BiSbS3 in Pnma | r2SCAN+rVV10 | √⟨u_a²⟩ of Bi at 298 K: 0.127 Å | RMS atomic displacement (Bi, b axis, 298 K): 0.109 Å | rms displacement of Bi along c at 298 K: 0.158 Å | √⟨u_a²⟩ of Sb at 298 K: 0.138 Å | RMS atomic displacement (Sb, b axis, 298 K): 0.121 Å | rms displacement of Sb along c at 298 K: 0.138 Å
monoclinic BaTe3O7 in P2_1/c | DFT (r2SCAN) | √⟨u_a²⟩ of Ba at 298 K: 0.110 Å | RMS atomic displacement (Ba, b axis, 298 K): 0.127 Å | rms displacement of Ba along c at 298 K: 0.119 Å | √⟨u_a²⟩ of Te at 298 K: 0.101 Å | RMS atomic displacement (Te, b axis, 298 K): 0.094 Å | rms displacement of Te along c at 298 K: 0.100 Å
Ca3Sn2O7 in Cmc21 | DFT (r2SCAN) | √⟨u_a²⟩ of Ca at 298 K: 0.077 Å | RMS atomic displacement (Ca, b axis, 298 K): 0.084 Å | rms displacement of Ca along c at 298 K: 0.082 Å | √⟨u_a²⟩ of Sn at 298 K: 0.058 Å | RMS atomic displacement (Sn, b axis, 298 K): 0.057 Å | rms displacement of Sn along c at 298 K: 0.056 Å
tetragonal ZnCdMg6O8 in P4/mmm | DFT (r2SCAN) | rms displacement of Mg along c at 298 K: 0.067 Å | 298 K rms displacement ⟨u_⊥c²⟩^(1/2) of magnesium atoms: 0.071 Å | rms displacement of Cd along c at 298 K: 0.067 Å | 298 K rms displacement ⟨u_⊥c²⟩^(1/2) of cadmium atoms: 0.057 Å | rms displacement of Zn along c at 298 K: 0.077 Å | 298 K rms displacement ⟨u_⊥c²⟩^(1/2) of zinc atoms: 0.071 Å
orthorhombic Al4CO4 in Cmc2_1 | DFT (r2SCAN) | √⟨u_a²⟩ of O at 298 K: 0.070 Å | RMS atomic displacement (O, b axis, 298 K): 0.080 Å | rms displacement of O along c at 298 K: 0.077 Å
La3FeO7 in Cmcm | r2SCAN+U | √⟨u_a²⟩ of La at 298 K: 0.077 Å | RMS atomic displacement (La, b axis, 298 K): 0.112 Å | rms displacement of La along c at 298 K: 0.078 Å | √⟨u_a²⟩ of Fe at 298 K: 0.067 Å | RMS atomic displacement (Fe, b axis, 298 K): 0.073 Å | rms displacement of Fe along c at 298 K: 0.069 Å
orthorhombic MoTbB4 in Pbam | DFT (r2SCAN) | √⟨u_a²⟩ of Tb at 298 K: 0.052 Å | RMS atomic displacement (Tb, b axis, 298 K): 0.052 Å | rms displacement of Tb along c at 298 K: 0.050 Å | √⟨u_a²⟩ of Mo at 298 K: 0.043 Å | RMS atomic displacement (Mo, b axis, 298 K): 0.043 Å | rms displacement of Mo along c at 298 K: 0.044 Å
W2C in Pbcn | DFT (r2SCAN) | √⟨u_a²⟩ of W at 298 K: 0.051 Å | RMS atomic displacement (W, b axis, 298 K): 0.054 Å | rms displacement of W along c at 298 K: 0.052 Å | √⟨u_a²⟩ of C at 298 K: 0.062 Å | RMS atomic displacement (C, b axis, 298 K): 0.057 Å | rms displacement of C along c at 298 K: 0.057 Å